Calculated properties

one F atom replacing one O atom in a-InGaZnO<sub>4</sub> at a reduced density of 5.53 g/cm³ (oxygen site, original nearest neighbors: Zn 1.98 Å, In 2.15 Å, In 2.40 Å, In 2.40 Å) was studied in DD-PBE0 (remark: a learned potential made the glass; not checked against measurements; one site in one model), where its Fermi level, counted upwards from the conduction band minimum, at which the ion takes two electrons and parts into a neutral O vacancy and a distant ion (charge +1) equals 0.00 eV.

Within DD-PBE0, substitutional F at the O site in a-InGaZnO with In:Ga:Zn = 1:2:1 (O site originally coordinated by Zn (1.99 Å), two In (2.16 and 2.23 Å) and Ga (2.18 Å)) (remark: a learned potential made the glass; not checked against measurements; one site in one model) is found to have a Fermi level, counted upwards from the conduction band minimum, at which the ion takes two electrons and parts into a neutral O vacancy and a distant ion (charge +1) of -0.11 eV.

fluorine substituting for oxygen in amorphous indium gallium oxide with In:Ga = 1:2 (3-fold O site, pre-defect distances 1.94/1.97 Å to Ga and 2.19 Å to In) was studied in DFT (r2SCAN) (remark: a learned potential made the glass; not checked against measurements; one site in one model), where its Fermi level, counted upwards from the conduction band minimum, at which the ion takes two electrons and parts into a neutral O vacancy and a distant ion (charge +1) equals 1.10 eV.

Within hybrid DFT (HSE06), fluorine substituting for oxygen in amorphous indium zinc oxide with In:Zn = 1:2 (at an O site with original Zn–O bonds of 1.95 and 1.98 Å and In–O bonds of 2.17 and 2.28 Å) (remark: a learned potential made the glass; not checked against measurements; one site in one model; may include the glass's own relaxation) is found to have a Fermi level, counted upwards from the conduction band minimum, at which the ion takes two electrons and parts into a neutral O vacancy and a distant ion (charge +1) of 0.93 eV.

fluorine substituting for oxygen in amorphous indium gallium oxide with In:Ga = 3:1 (in place of an O atom that was bonded to four In atoms at 2.15, 2.16, 2.17 and 2.21 Å) was studied in DFT (r2SCAN) (remark: a learned potential made the glass; not checked against measurements; one site in one model), where its Fermi level, counted upwards from the conduction band minimum, at which the ion takes two electrons and parts into a neutral O vacancy and a distant ion (charge +1) equals 1.10 eV.

Within DD-PBE0, substitutional F at the O site in a-InGaZnO with In:Ga:Zn = 2:1:3 (3-fold O site, pre-defect distances 1.88/1.92 Å to Zn and 2.04 Å to In) (remark: a learned potential made the glass; not checked against measurements; one site in one model; includes a lasting rearrangement of the glass) is found to have a Fermi level, counted upwards from the conduction band minimum, at which the ion takes two electrons and parts into a neutral O vacancy and a distant ion (charge +1) of 0.40 eV.

fluorine substituting for oxygen in amorphous indium zinc oxide with In:Zn = 1:3 (at an O site with original bond lengths of 1.95, 2.00 and 2.03 Å (Zn–O) and 2.05 Å (In–O)) was studied in HSE06 (relaxed in HSE06) (remark: a learned potential made the glass; not checked against measurements; one site in one model; includes a lasting rearrangement of the glass), where its Fermi level, counted upwards from the conduction band minimum, at which the ion takes two electrons and parts into a neutral O vacancy and a distant ion (charge +1) equals 0.55 eV.

fluorine substituting for oxygen in amorphous indium gallium oxide with In:Ga = 1:5 (on a threefold-coordinated O site with Ga neighbors at 1.80, 1.85 and 1.95 Å in the pristine host) was studied in hybrid DFT (HSE06) (remark: a learned potential made the glass; not checked against measurements; one site in one model), where its Fermi level, counted upwards from the conduction band minimum, at which the ion takes two electrons and parts into a neutral O vacancy and a distant ion (charge +1) equals -0.07 eV.

Within DD-PBE0, chlorine substituting for oxygen in amorphous indium zinc oxide with In:Zn = 1:1 (oxygen site, original nearest neighbors: Zn 1.93 Å, In 2.11 Å, In 2.13 Å, In 2.62 Å) (remark: a learned potential made the glass; not checked against measurements; one site in one model; includes a lasting rearrangement of the glass) is found to have a Fermi level, counted upwards from the conduction band minimum, at which the ion takes two electrons and parts into a neutral O vacancy and a distant ion (charge +1) of 0.67 eV.

Within HSE06 (relaxed in HSE06), substitutional F at the O site in a-InGaZnO with In:Ga:Zn = 2:1:2 (oxygen site, original nearest neighbors: Zn 2.01 Å, In 2.08 Å, In 2.19 Å, In 2.24 Å) (remark: a learned potential made the glass; not checked against measurements; one site in one model) is found to have a Fermi level, counted upwards from the conduction band minimum, at which the ion takes two electrons and parts into a neutral O vacancy and a distant ion (charge +1) of 0.52 eV.

Within DD-PBE0, substitutional F at the O site in a-InGaZnO with In:Ga:Zn = 1:3:6 (O site with d(O–Ga) = 1.83 Å, d(O–Zn) = 2.04 Å, d(O–In) = 2.13 Å in the defect-free cell) (remark: a learned potential made the glass; not checked against measurements; one site in one model) is found to have a Fermi level, counted upwards from the conduction band minimum, at which the ion takes two electrons and parts into a neutral O vacancy and a distant ion (charge +1) of -0.35 eV.

Within DFT (r2SCAN), substitutional F at the O site in a-InGaZnO with In:Ga:Zn = 2:3:1 (site-averaged) (remark: a learned potential made the glass; not checked against measurements; some of the neutral vacancies are shallow in r2SCAN, and may ionise in a larger cell) is found to have a Fermi level, counted upwards from the conduction band minimum, at which the ion takes two electrons and parts into a neutral O vacancy and a distant ion (charge +1) of 0.60 eV.

Within DFT (r2SCAN), substitutional F at the O site in a-InGaZnO with In:Ga:Zn = 2:1:1 (on a threefold-coordinated O site with In neighbors at 2.02, 2.06 and 2.12 Å in the pristine host) (remark: a learned potential made the glass; not checked against measurements; one site in one model) is found to have a Fermi level, counted upwards from the conduction band minimum, at which the ion takes two electrons and parts into a neutral O vacancy and a distant ion (charge +1) of 0.70 eV.

substitutional F at the O site in a-InGaZnO with In:Ga:Zn = 5:1:6 (at an O site with original Zn–O bonds of 2.02 and 2.03 Å and In–O bonds of 2.17 and 2.19 Å) was studied in HISS (remark: a learned potential made the glass; not checked against measurements; one site in one model), where its Fermi level, counted upwards from the conduction band minimum, at which the ion takes two electrons and parts into a neutral O vacancy and a distant ion (charge +1) equals 0.76 eV.

F on O's site in amorphous Ga-Zn oxide (Ga:Zn = 1:1) (at an O site originally bonded to Ga at 1.85 Å, Ga at 1.89 Å, Zn at 1.97 Å) was studied in hybrid DFT (HSE06) (remark: a learned potential made the glass; not checked against measurements; one site in one model; a lower form exists), where its Fermi level, counted upwards from the conduction band minimum, at which the ion takes two electrons and parts into a neutral O vacancy and a distant ion (charge +1) equals 0.18 eV.

F on O's site in amorphous In-Ga oxide (In:Ga = 2:1) (at an O site originally bonded to Ga at 1.92 Å, Ga at 1.94 Å, In at 2.06 Å) was studied in DD-PBE0 (remark: a learned potential made the glass; not checked against measurements; one site in one model; includes a lasting rearrangement of the glass), where its Fermi level, counted upwards from the conduction band minimum, at which the ion takes two electrons and parts into a neutral O vacancy and a distant ion (charge +1) equals 0.38 eV.